Calculated properties

HfSnO4 [Pmn21], N substituting for O (next to 2 Hf and 1 Sn), 12.5% N
functional: GGA-PBEsol
net magnetic moment of the simulation cell (spin only): 1 Bohr magnetons
maximum local spin moment: 0.542 Bohr magnetons

scheelite-type SrMoO4 [I41/a], Y substituting for Mo, 25% Y
functional: AK13
net magnetic moment of the simulation cell (spin only): 3 Bohr magnetons
maximum local spin moment: 0.735 Bohr magnetons

Y2MnZrS6 [R3], neutral S self-interstitial (S_i), supercell size: 30 atoms
functional: GGA-PBEsol
net magnetic moment of the simulation cell (spin only): 15 Bohr magnetons
maximum local spin moment: 4.179 Bohr magnetons

LuAlNb2O8 [P1], Ti substituting for Nb (6-fold site), 1 in 6
functional: GGA-PBEsol
remark: doubtful: it relaxed to a cell whose proportions differ from the given one's by over 8%
net magnetic moment of the simulation cell (spin only): 1 Bohr magnetons
maximum local spin moment: 0.264 Bohr magnetons

CrAl7 [Fm-3m], neutral N interstitial defect (N_i), supercell size: 32 atoms
functional: PBEsol+SOC
remark: doubtful
net magnetic moment of the simulation cell (spin only): 10.94 Bohr magnetons

AgInTe2 [I-42d], Mo incorporated on the Ag sublattice (Mo_Ag), x_Mo = 25%
functional: DFT-LDA
remark: doubtful
net magnetic moment of the simulation cell (spin only): 0.171 Bohr magnetons
maximum local spin moment: 0.101 Bohr magnetons

brownmillerite Sr2In2O5 [Ima2], Mn incorporated on the In sublattice (Mn_In) (6-fold site), site fraction 1/8
functional: GGA-PBEsol
net magnetic moment of the simulation cell (spin only): 4 Bohr magnetons
maximum local spin moment: 3.212 Bohr magnetons

Li2BaGeO4 [I-42m], Ga incorporated on the Ge sublattice (Ga_Ge), x_Ga = 12.5%
functional: GGA-PBEsol
net magnetic moment of the simulation cell (spin only): 0.998 Bohr magnetons
maximum local spin moment: 0.131 Bohr magnetons

SiO2 [P6_322], Cr incorporated on the Si sublattice (Cr_Si), site fraction 1/12
functional: r²SCAN+rVV10
net magnetic moment of the simulation cell (spin only): 2 Bohr magnetons
maximum local spin moment: 1.588 Bohr magnetons

Ca4Al6O13 [I-43m], Ag substituting for Ca, 1 in 8
functional: mTASK
net magnetic moment of the simulation cell (spin only): 1 Bohr magnetons
maximum local spin moment: 0.398 Bohr magnetons

CuZn3InS5 [P1], Cl incorporated on the S sublattice (Cl_S) (site 2 of 10), x_Cl = 10%
functional: r²SCAN+D3(BJ)-ATM
remark: doubtful: the moment doesn't fit the electron count, so bands are partly filled on this k-mesh
net magnetic moment of the simulation cell (spin only): 0.889 Bohr magnetons
maximum local spin moment: 0.221 Bohr magnetons

Sr3ScCrO6 [R-3c], N substituting for O, 1 in 24
functional: GGA-PBEsol
remark: not the ground state
net magnetic moment of the simulation cell (spin only): 11 Bohr magnetons
maximum local spin moment: 2.357 Bohr magnetons

Sn4PtS8Se2 [Cm], P substituting for Se (site 2 of 2), 1 in 4
functional: r²SCAN+D3(BJ)
net magnetic moment of the simulation cell (spin only): 1 Bohr magnetons
maximum local spin moment: 0.403 Bohr magnetons

corundum-type In2O3, Cu incorporated on the In sublattice (Cu_In), x_Cu = 25%
functional: r²SCAN
net magnetic moment of the simulation cell (spin only): 2 Bohr magnetons
maximum local spin moment: 1.017 Bohr magnetons

MgZn6S7 [R3m], neutral vacancy on the Zn sublattice (V_Zn) (site 4 of 6), supercell size: 42 atoms
functional: GGA-PBEsol
remark: doubtful
net magnetic moment of the simulation cell (spin only): 0.244 Bohr magnetons
maximum local spin moment: 0.042 Bohr magnetons

ilmenite-type NiTiO3, Hf incorporated on the Ti sublattice (Hf_Ti), site fraction 1/8
functional: GGA-PBEsol
remark: not the ground state
net magnetic moment of the simulation cell (spin only): 16 Bohr magnetons
maximum local spin moment: 1.517 Bohr magnetons

L12 TaRh3, Cr incorporated on the Ta sublattice (Cr_Ta), site fraction 1/8
functional: r²SCAN
remark: doubtful: the run may have ended in a false, metastable or unconverged electronic or spin state
net magnetic moment of the simulation cell (spin only): 0.001 Bohr magnetons
maximum local spin moment: 0.003 Bohr magnetons

InAl6Sb7 [R3m], neutral Sb vacancy (site 6 of 7), 42-atom cell
functional: DFT-LDA
remark: doubtful
net magnetic moment of the simulation cell (spin only): 0.112 Bohr magnetons
maximum local spin moment: 0.008 Bohr magnetons

UIrSn [P-62m], Fe incorporated on the Ir sublattice (Fe_Ir) (next to 6 Sn and 3 U), x_Fe = 16.7%
functional: r²SCAN
remark: doubtful: a reported test of magnetic order or of stability may not show what is said of it
net magnetic moment of the simulation cell (spin only): 12.31 Bohr magnetons

Pb6S5Se [Pmmm], Sb substituting for S (site 3 of 3), 1 in 10
functional: r²SCAN+rVV10
remark: doubtful
net magnetic moment of the simulation cell (spin only): 0.111 Bohr magnetons
maximum local spin moment: 0.033 Bohr magnetons

Li2MnSnSe4 [I-4], neutral Se vacancy, 32-atom cell
functional: r²SCAN
net magnetic moment of the simulation cell (spin only): 0.000 Bohr magnetons
maximum local spin moment: 4.436 Bohr magnetons

fluorite AmO2, neutral vacancy on the Am sublattice (V_Am), supercell size: 24 atoms
functional: GGA-PBEsol
net magnetic moment of the simulation cell (spin only): 31 Bohr magnetons
maximum local spin moment: 4.380 Bohr magnetons

palmierite-type Ba3V2O8, Ti incorporated on the vanadium sublattice (Ti_V), site fraction 1/4
functional: DD-r²SCANH
net magnetic moment of the simulation cell (spin only): 1 Bohr magnetons
maximum local spin moment: 0.339 Bohr magnetons

Mg4Zn4S5Te3 [P3m1], Bi incorporated on the Te sublattice (Bi_Te) (site 3 of 3), site fraction 1/9
functional: BEEF-vdW
remark: doubtful: the moment doesn't fit the electron count, so bands are partly filled on this k-mesh
net magnetic moment of the simulation cell (spin only): 0.714 Bohr magnetons
maximum local spin moment: 0.201 Bohr magnetons